DFT results

Pd4Cu (No. 139) by DFT (PBEsol) → density of states within about 0.4 eV of the Fermi level 1.479 states/eV per atom
La5IrGa2 (No. 55) by HSE12s → density of states within about 0.4 eV of the Fermi level 0.841 states/eV per atom
MnNi14As (P4/mmm), neutral Ni vacancy (site 3 of 5), 32-atom cell by r²SCAN+rVV10 → density of states within about 0.4 eV of the Fermi level 0.970 states/eV per atom, spin polarisation near the Fermi level -63.50 %, net spin moment of the cell 24.55 μB, largest spin moment on one atom 3.646 μB
RuPtNiAl3 (No. 99), neutral Pt vacancy, 24-atom supercell by HSE06 hybrid DFT → density of states within about 0.4 eV of the Fermi level 0.271 states/eV per atom
InSnBi (No. 216) by r2SCAN meta-GGA → density of states within about 0.4 eV of the Fermi level 0.414 states/eV per atom
ScHfPd4Si2 (No. 38) by r2SCAN meta-GGA → density of states within about 0.4 eV of the Fermi level 0.443 states/eV per atom
BaCuCrAs2 (I-4m2) by r²SCAN+rVV10 → density of states within about 0.4 eV of the Fermi level 0.383 states/eV per atom, spin polarisation near the Fermi level 95.13 %, largest spin moment on one atom 3.213 μB
Zr3ZnN (No. 63), neutral Zr vacancy (15-fold site), 30-atom supercell by DFT-LDA → density of states within about 0.4 eV of the Fermi level 0.692 states/eV per atom
Cu3Al (No. 156), Ga-for-Al substitution (site 1 of 2), Ga doping level: 12.5% by HSE12s (remark: doubtful: the k-mesh, or the interpolation on it, may be too coarse) → density of states within about 0.4 eV of the Fermi level 0.222 states/eV per atom
D03 Mn3Si by DFT (PBEsol) (remark: doubtful) → density of states within about 0.4 eV of the Fermi level 0.957 states/eV per atom, spin polarisation near the Fermi level 65.06 %, largest spin moment on one atom 2.200 μB [expt.: ordered moment = 0.19 μB (DO3, for Mn, A,C site)]
Ti3NiGe2Si2 (No. 6), Mn-for-Ni substitution, 1 of 4 replaced by DFT (PBEsol) → density of states within about 0.4 eV of the Fermi level 0.607 states/eV per atom, spin polarisation near the Fermi level -0.33 %, net spin moment of the cell 2.161 μB, largest spin moment on one atom 2.198 μB
LaCu7O12 (Im-3) by HSE12s (remark: doubtful: the cells may be in different spin or electronic states, so their differences needn't come from the stated change) → density of states within about 0.4 eV of the Fermi level 0.249 states/eV per atom